amorphous InGaZnO4 (cooled at 270 K/ps), 10 non-hydroxyl O atoms (those within 4 Å of the defect) at interstitial H (charge +1; as a hydroxyl; nearest metals Zn at 2.5 Å, Zn at 2.5 Å, In at 2.7 Å, Ga at 3.0 Å and Ga at 3.0 Å) by r2SCAN (remark: not checked against measurements; a learned potential made the glass; without the cell's charged background, about 0.2 eV higher per unit of positive charge) -> mean initial-state O 1s binding-energy shift (relative to the same atoms without the defect) 0.20 eV